With DFT-PBEsol, we obtain for monoclinic Y-Cu-Zn compound Y3Cu2Zn4 (C2/m) a minimum optical phonon frequency ω_min at the Γ point (imaginary modes negative) of 27.33 cm-1.
With r2SCAN+D3(BJ)-ATM, we obtain for a neutral Ag vacancy (V_Ag) in a sheet of Ag1 Br1 Cl1 (36-atom simulation cell, with respect to the elemental phases) (remark: doubtful: it includes the strain energy of another functional's geometry) an energy of formation of 1.64 eV.
With DFT-r2SCAN, we obtain for the (100) surface plane of tetragonal YCu4As2 (yttrium copper arsenide) (P42/mnm) (7.3 Å slab) an average nearest-neighbor distance of 2.487 Å, a separation of the film's two opposite outermost atomic planes of 6.692 Å and a minimum interatomic distance of 2.358 Å.
Calculations on a neutral Te-on-Hf antisite defect (Te_Hf) (3-fold site) in trigonal Hf3 S4 Te2 (P-3m1) (36-atom simulation cell, with respect to the elemental phases) with DFT-r2SCAN (remark: doubtful: it includes the strain energy of another functional's geometry) yield an energy of formation of 4.77 eV.
Calculations on the (001) surface plane of monoclinic Ta2RuSi2 (tantalum ruthenium silicide) (C2/m) (7.9 Å slab) with DFT-HSE06 yield a N(E) within ~0.2 eV of EF of 0.656 states/eV per atom.
With DFT-r2SCAN, we obtain for rhombohedral Y-Ir-Pd compound Y4Ir2Pd (R-3m) an a-axis length of 4.835 Å, a c-axis lattice parameter of 23.65 Å, a mass density of 8.807 g/cm^3, an average nearest-neighbor distance of 2.933 Å and a minimum interatomic distance of 2.918 Å.
Calculations on cubic B1 Nb1 O4 (F-43m) with DFT-HSE06 (remark: doubtful) yield a direction-averaged hole mass mh (harmonic mean) of 2.002 m0.
Calculations on the (010) surface plane of rhombohedral Cl1 H1 Ni1 O1 (R3m) (6.5 Å slab) with HISS yield a calculated VBM–CBM gap of 5.16 eV.
With DFT-HSE06, we obtain for Cl on the Se site (Cl_Se) (next to 6 Pb) in rhombohedral Pb3 Se2 Sn2 Te3 (R3m) (25% Cl-doped) (remark: doubtful: the k-mesh, or the interpolation on it, may be too coarse) a calculated largest energy gap near the Fermi level of 0.573 eV.
With DFT-r2SCAN, we obtain for a neutral H interstitial defect (H_i) in orthorhombic Ag-Ga-Al compound Ag3GaAl2 (Pmmn) (24-atom simulation cell, with respect to the elemental phases) an energy of formation of 0.88 eV.
Calculations on rhombohedral Y6MoO12 (yttrium molybdenum oxide) (R-3) with DFT-HSE06 yield a calculated largest energy gap near the Fermi level of 3.845 eV and a calculated energy gap between occupied and unoccupied states of 3.845 eV.
With HSEsol, we obtain for the (100) surface plane of tetragonal CaCo2Si2 (calcium cobalt silicide) (I4/mmm) (7.7 Å slab) a work function Φ of 4.06 eV.
With PET-OMat-S (machine-learned potential), we obtain for orthorhombic In-Ag compound InAg (Pmma) a volume of 21.2 Å^3/atom.
With DFT-r2SCAN, we obtain for a neutral Au vacancy (V_Au) (site 2 of 3) in monoclinic Au-In compound Au5In (P2/m) (36-atom host supercell) a N(E) within ~0.4 eV of EF of 0.295 states/eV per atom.
Calculations on the (100) surface plane of monoclinic Ni-Cu compound Ni2Cu (C2/c) (9.5 Å slab) with DFT-r2SCAN yield a calculated VBM–CBM gap of 0.00 eV.
Calculations on a (001) film of Fe2PdNi6 (about 7 Å thick (on the ordered crystal's own axes), with Co for the outermost Ni) with DFT-HSE06 (remark: doubtful: the cells may be in different spin or electronic states, so their differences needn't come from the stated change) yield a net magnetization of 1.59 μ_B/atom.